NiPt6Ru in P4/mmm, #123 (with the lattice vectors of RuIr6Ni) was studied in DFT-r2SCAN, where its Debye temperature from elastic constants equals 345.1 K. Ba4Pd4Li3CdZn4 in R3m was studied in DFT-HSE06, where its mean atomic volume equals 25.6 Å³/atom. Dy2O2Se in P-3m1, #164 was studied in SevenNet-l3i5 (machine-learned potential), where its formation energy per atom equals -3.13 eV per atom. NiSbSn in R-3m, #166 was studied in PET-OMat-S (machine-learned potential), where its mean atomic volume equals 21.3 Å³/atom.